DFT results

With GGA-PBEsol, we obtain for Ta2Fe3Ni (space group R-3m) (magnetic moments in a 120° arrangement) (remark: doubtful) an average DOS within approximately ±0.2 eV of the Fermi level of 1.588 states/eV per atom.
Calculations on HfTiN2 (space group Pmmn) with PET-OMat-S (machine-learned potential) yield a V/N of 10.8 Å³/atom.
Calculations on MgCdZn2O4 (space group R3m) with MACE-MPA-0 (machine-learned potential) yield a shear modulus (VRH average) of 32.41 GPa, a Young's modulus (Voigt–Reuss–Hill average) of 88.24 GPa, a C11 of 159.8 GPa, a C12 of 77.27 GPa, a C13 of 71.67 GPa and a C33 of 194.8 GPa.
Calculations on Li2LuMnSe4 (space group P2/m) with HSE yield a net magnetic moment μ of 0.50 μ_B/atom.